DFT results

* Al₂B₂P₃Sb (R3m), (112̄0)-oriented surface, film 9.1 angstroms in thickness: DFT (PBEsol) electron affinity 4.72 eV
* HfSeHBr (R3m), two-dimensional (2D) nanosheet, 2 monolayers: rVV10 (remark: doubtful) electron affinity 5.23 eV
* BaRhO6I (P312), (11-20) surface, 10.5 Å film: DFT-LDA electron affinity 4.77 eV
* CdAt₂ (R3̄m), two-dimensional (2D) nanosheet, 4 monolayers: DFT-LDA electron affinity 4.42 eV
* CuAsSe (Pnma), (100)-oriented surface, film 11.6 angstroms in thickness: HSE06 hybrid DFT (remark: doubtful) electron affinity 4.45 eV
* Al₂Se₃ (Imm2), (110)-oriented surface, film 14.5 angstroms in thickness: r2SCAN meta-GGA electron affinity 3.79 eV
* KBS₂ (R3̄c), (101̄1)-oriented surface, film 10.7 angstroms in thickness: HSE06 hybrid DFT electron affinity 2.32 eV
* In₂PbF₄ (I4/mmm), two-dimensional (2D) nanosheet, 4 monolayers: HSE06 hybrid DFT electron affinity 3.36 eV